First-principles data

formula  symmetry  system  functional  remark  result
gas-phase dissociative electron attachment e⁻ + HfCp2Br2 → HfCp2Br + Br⁻  -  -  ωB97M-V//ωB97X-D3(BJ)  not checked against measurements  thermodynamic threshold (T = 0 K) 0.67 eV
amorphous In-Ga-Zn oxide (In:Ga:Zn = 2:1:2)  -  In atom (with a share of the trapped electrons; neighbours O at 2.11, 2.18, 2.34 and 2.39 Å; nearest metal Ga at 2.70 Å; 2.01 Å from the defect) at an O vacancy (charge 0; the missing O was bonded to 3 In and 1 Ga; nearest metals Ga at 1.8 Å, In at 2.0 Å, In at 2.4 Å, In at 2.5 Å and Ga at 3.5 Å)  r2SCAN ΔSCF  not checked against measurements; a learned potential made the glass  In 3d core-level shift (CLS) from the mean In binding energy in the pristine film -0.19 eV
gaseous In(C5Me5)Me⁺  -  singlet, cation of: methyl(pentamethylcyclopentadienyl)indium  ωB97X-D3(BJ)  -  Hirshfeld charge on In 0.67 e; Hirshfeld charge on the pentamethylcyclopentadienyl ligand 0.32 e; Hirshfeld (stockholder) charge of the coordinated methyl group 0.02 e
single Re atom on freestanding pristine monolayer 1H-MoTe$_{2}$  -  -  rev-vdW-DF2 on r2SCAN+rVV10 geometries  the same calculation in r2SCAN+rVV10 missed its lab check; a second code binds it more weakly  E$_{b}$ at the lowest-energy site, relative to the free atom (positive = bound) 5.17 eV; E$_{TS}$ − E$_{free}$ atom for penetration through the sheet -1.53 eV
bixbyite In$_{2}$O$_{3}$  Ia$\bar{3}$, No. 206  hydrogen interstitial neighboring an indium monovacancy, charge -1, spin 1/2, on the In site with 6 O at a mean 2.19 Å, about C1 symmetry, nucleus: In with 6 O at 2.13 to 2.25 Å, 2.25 Å from the atom with the most spin  hybrid DFT (HSE06)  this charge is never the stable one; the isotropic part lacks core polarization  ¹¹⁵In HFC tensor principal value closest to zero -63.1 MHz; ¹¹⁵In A-tensor principal component (middle in magnitude) -65.3 MHz; ¹¹⁵In hyperfine A-tensor eigenvalue with the largest absolute value -71.5 MHz
gaseous SiMe2(NMe2)2  -  name: bis(dimethylamino)dimethylsilane  PBE0-D3(BJ)//ωB97X-D3(BJ)  not checked against measurements  IP_vert 7.57 eV; adiabatic ionization potential 7.01 eV
gas-phase dissociative ionization e⁻ + BCl2(dmp) → BCl2⁺ + dmp + 2 e⁻  -  dmp: 3-dimethylaminopropyl  B2GP-PLYP-D3(BJ)//ωB97X-D3(BJ)  not checked against measurements  thermodynamic threshold (T = 0 K) 12.65 eV
*Mo(NH$_{2}$)F → *MoF + *NH$_{2}$ on β-Mo$_{2}$N(001) (Mo/N-terminated)  -  -  harmonic transition-state theory on RPBE//rev-vdW-DF2  -  log10 of the forward rate constant in s⁻¹ at 200 °C 4.9; log10 of the forward rate constant in s⁻¹ at 300 °C 6.5; log10 of the forward rate constant in s⁻¹ at 400 °C 7.6; common logarithm of the rate constant of the back reaction in s⁻¹ per site, at 300 °C and unit coverages 9.2